* CeCr<sub>2</sub>CSi<sub>2</sub> in P4/mmm, neutral C on the Si site, 24-atom cell, from the pure elements: HSE06 (remark: doubtful: it includes the strain energy of another functional's geometry) formation energy 2.72 eV
* ordered Sn<sub>0.0625</sub>Ge<sub>0.9375</sub> in Amm2, neutral Ge-site vacancy (site 9 of 11), 32-atom cell, Sn-rich: LDA (remark: doubtful: it includes the strain energy of another functional's geometry) formation energy 2.55 eV
* LaRhPd<sub>2</sub>Al<sub>4</sub> in R-3m, neutral Pd on the Rh site, 32-atom cell, from the pure elements: r2SCAN+SOC formation energy 0.48 eV
* In<sub>3</sub>AlP<sub>2</sub>As<sub>2</sub> in P3m1, neutral Al self-interstitial, 32-atom cell, from the pure elements: SCAN+rVV10 (remark: doubtful: it includes the strain energy of another functional's geometry) formation energy 2.33 eV
* Hf5TiC2N4 in P-3m1, neutral Hf vacancy (site 3 of 3), 36-atom cell, from the pure elements: r2SCAN+SOC (remark: doubtful: it includes the strain energy of another functional's geometry) formation energy 1.68 eV
* In2AlN2As in P3m1, neutral In vacancy (4-fold site), 24-atom cell, from the pure elements: HSE06 (remark: doubtful: it includes the strain energy of another functional's geometry) formation energy 5.91 eV
* In4GaTe3Se2 in C2/m, neutral Ga-on-Se antisite, 30-atom cell, from the pure elements: MS-PBEl (remark: doubtful: it includes the strain energy of another functional's geometry) formation energy 0.49 eV
* Ti<sub>2</sub>Nb<sub>2</sub>C<sub>3</sub> in P-1, neutral Ti on the Nb site, 28-atom cell, from the pure elements: HSE06 (remark: doubtful: it includes the strain energy of another functional's geometry) formation energy -0.35 eV
* NaScPb2O6 in R3, neutral Pb vacancy (site 1 of 2), 30-atom cell, from the pure elements: LDA (remark: doubtful: it includes the strain energy of another functional's geometry) formation energy 8.42 eV
* In<sub>2</sub>Ga<sub>3</sub>Al<sub>3</sub>N<sub>8</sub> in Cm, neutral N-site vacancy (site 1 of 8), 32-atom cell, from the pure elements: HSE06 (remark: doubtful: it includes the strain energy of another functional's geometry) formation energy 4.11 eV
* SrIr<sub>6</sub>SiAs<sub>3</sub> in P-6m2, neutral As-site vacancy, 33-atom cell, from the pure elements: PBEsol formation energy 2.54 eV
* Ag2Cu7Al3 in Imm2, neutral Ag-on-Al antisite (next to 2 Ag and 10 Cu), 36-atom cell, from the pure elements: PBEsol formation energy 1.08 eV
* RbLiSiF<sub>6</sub> in P312, neutral F-site vacancy, 27-atom cell, from the pure elements: HSE06 formation energy 6.52 eV
* Ta<sub>6</sub>Ga<sub>5</sub> in P6<sub>3</sub>/mmc, neutral Ta-site vacancy (11-fold site), 44-atom cell, Ta-rich: r2SCAN+D3(BJ) formation energy 2.63 eV
* Ti<sub>2</sub>VAu in P4<sub>2</sub>/mmc, neutral vanadium-site vacancy, 32-atom cell, from the pure elements: PET-OMat-S (machine-learned potential) formation energy 2.32 eV
* Rb<sub>2</sub>RhF<sub>6</sub> in P-3m1, neutral Li interstitial, 27-atom cell, from the pure elements: AM05 (remark: doubtful: it includes the strain energy of another functional's geometry) formation energy -3.74 eV
* Mg3CdZn3O7 in R3m, neutral Mg-on-Zn antisite (site 1 of 3), 42-atom cell, from the pure elements: r2SCAN formation energy -2.43 eV
* ordered Hf<sub>4.5</sub>Ti<sub>0.5</sub>In in P4/mmm, neutral In self-interstitial, 24-atom cell, from the pure elements: PBEsol formation energy 2.50 eV
* SrLaO in P-1, neutral La-site vacancy (site 2 of 2), 36-atom cell, from the pure elements: HSE06 (remark: doubtful: it includes the strain energy of another functional's geometry) formation energy 2.31 eV
* Sr<sub>4</sub>Zn<sub>3</sub>Ga in Pmm2, neutral Sr-site vacancy (next to 4 Ga and 3 Zn), 32-atom cell, from the pure elements: PBEsol formation energy 1.91 eV
* MgNbRuIr in F-43m, neutral Mg on the Nb site, 32-atom cell, from the pure elements: PET-OMAD-S (machine-learned potential) formation energy 0.65 eV
* Sb<sub>6</sub>S<sub>2</sub>Se<sub>3</sub>Te<sub>4</sub> in P1, neutral Se-site vacancy (site 2 of 3), 30-atom cell, from the pure elements: r2SCAN+D3(BJ) (remark: doubtful: it includes the strain energy of another functional's geometry) formation energy 1.40 eV
* Ba<sub>3</sub>ScTa<sub>2</sub>O<sub>9</sub> in P-3m1, neutral O self-interstitial, 30-atom cell, from the pure elements: MACE-MPA-0 (machine-learned potential) formation energy -0.49 eV
* K<sub>4</sub>RuN<sub>6</sub>O<sub>12</sub> in R-3, neutral K-site vacancy (site 2 of 2), 46-atom cell, from the pure elements: MACE-MPA-0 (machine-learned potential) formation energy 2.94 eV